TaW in No. 2, Mo_{Ta} center (site 3 of 4), 1 in 16
functional: WC
electronic DOS in a window of about ±0.4 eV centered on the Fermi energy: 0.658 states/eV per atom

Hf₃Zr₃TiN₇ in No. 107, C_{N} center (site 5 of 7), 7.14% C
functional: HISS
electronic DOS in a window of about ±0.4 eV centered on the Fermi energy: 0.264 states/eV per atom

ZrPdNiSn in F-43m
functional: HSE06
electronic DOS in a window of about ±0.4 eV centered on the Fermi energy: 0.328 states/eV per atom

La₁₄InSn in No. 123, Va_{La}× center (site 4 of 5), 32-atom cell
functional: r²SCAN
electronic DOS in a window of about ±0.4 eV centered on the Fermi energy: 1.375 states/eV per atom